DFT results

Task: estimate the HSE06 result for a near-interfacial silicon vacancy in a SiO2/Si0.75Ge0.25 heterostructure ((110) orientation, Si0.75Ge0.25 strained in plane to match silicon) (z = 6.5 Å into Si0.75Ge0.25, with z = 0 at interface 2, site surrounded by 2 Ge and 2 Si nearest neighbours) (remark: one site in one model; this method missed its lab check).
Answer: a_iso (29Si, atom with the most spin, q = -1) -431.1 MHz

Q: What does HSE06 give for a C vacancy with added H near the interface of nitrided SiO2 on the polar faces of 4H-SiC (3.8 Å into 4H-SiC from interface 1, Si face (0001) of 4H-SiC against nitrided SiO2) (remark: one site in one model; this method missed its lab check)?
A: The a_iso (29Si, atom with the most spin, q = 0) is -393.9 MHz.

Q: What does HSE06 give for interstitial H in the Al2O3/Si(001) interface region (0.8 Å into the Si from interface 1, the upper (001) face of Si against Al2O3, bonded to 1 O at charge +1, bonded to 1 Si at charge -1) (remark: one site in one model; this method missed its lab check)?
A: The a_iso (29Si, atom with the most spin, q = 0) is -78.7 MHz.

Q: What does HSE06 give for an O vacancy near the interface of Al2O3 on SiO2 on Si(001) (interface 4 between the lower (001) face of Si and amorphous SiO2, 1.4 Å into the SiO2, 2 Si nearest neighbours) (remark: one site in one model; this method missed its lab check)?
A: The a_iso (29Si, atom with the most spin, q = -1) is -869.4 MHz.

Task: estimate the HSE06 result for N vacancy near the amorphous Al2O3/amorphous Si3N4 interface (at a depth of 5.2 Å in amorphous Si3N4 from interface 2, 3-fold coordinated by Si) (remark: one site in one model; this method missed its lab check).
Answer: a_iso (29Si, atom with the most spin, q = -2) -417.0 MHz